Calculated properties

Crystal & Symmetry & Case & Theory & Remark & Specific surface energy [J m⁻²] \\
\hline
TaNa$_{2}$RbSe$_{4}$ & I-42m, no. 121 & (100)-oriented surface, t$_{film}$ = 15.1 Å & r²SCAN+D3(BJ) & - & 0.31 \\
Ti$_{2}$PdGe$_{2}$ & P4/mbm, no. 127 & (100)-oriented surface, t$_{film}$ = 9.6 Å & optB88-vdW & doubtful: it includes the strain energy of another functional's geometry & 1.81 \\
Ga$_{2}$MgGeN$_{4}$ & I-42m, no. 121 & (100)-oriented surface, t$_{film}$ = 9.2 Å & PET-OMat-S (machine-learned potential) & - & 2.85 \\
Fe9PtPd2 & P-3m1 & (0001) surface, 19.1 Å film & EAM (force field) & - & 1.43 \\
NaCl-type CeO & - & (001)-oriented surface, t$_{film}$ = 14.8 Å & HSE03 & doubtful: it includes the strain energy of another functional's geometry & 1.12 \\
Zr$_{3}$SiO & Cmcm, no. 63 & (100)-oriented surface, t$_{film}$ = 7.0 Å & optPBE-vdW & doubtful: it includes the strain energy of another functional's geometry & 2.00 \\
Ca$_{4}$Se$_{3}$ & R-3m, no. 166 & (10-11)-oriented surface, t$_{film}$ = 10.6 Å & SevenNet-l3i5 (machine-learned potential) & - & 0.70 \\
Mo$_{2}$Y$_{2}$Ge$_{2}$C & C2/m, no. 12 & (100)-oriented surface, t$_{film}$ = 13.7 Å & GGA-PBEsol & - & 2.46 \\
Mg$_{5}$SrP$_{4}$ & P-3m1, no. 164 & (11-20)-oriented surface, t$_{film}$ = 4.2 Å & r²SCAN+D3(BJ)-ATM & - & 0.97 \\
Ir2NiCu2Al5 & Amm2 & (010) surface, 6.3 Å film & r²SCAN & - & 1.51 \\
HfZrCoSi2 & I-4m2 & (100) surface, 3.8 Å film & GGA-PBEsol & - & 1.70 \\
ZnSrO$_{2}$ & P3$_{1}$21, no. 152 & (10-10)-oriented surface, t$_{film}$ = 11.4 Å & r²SCAN & - & 1.07 \\
In$_{2}$Mg$_{2}$Ca$_{3}$ & Immm, no. 71 & (001)-oriented surface, t$_{film}$ = 10.5 Å & GGA-PBEsol & - & 0.63 \\
Al$_{2}$PdPt$_{8}$ & C2/m, no. 12 & (100)-oriented surface, t$_{film}$ = 13.3 Å & HSE & doubtful: it includes the strain energy of another functional's geometry & 2.04 \\
Ti$_{2}$CoSi$_{2}$ & P4/mbm, no. 127 & (100)-oriented surface, t$_{film}$ = 5.9 Å & HSE & doubtful: it includes the strain energy of another functional's geometry & 2.60 \\
Ga$_{6}$AuRu$_{5}$ & Immm, no. 71 & (001)-oriented surface, t$_{film}$ = 12.7 Å & r²SCAN+rVV10+SOC & doubtful: it includes the strain energy of another functional's geometry & 2.19 \\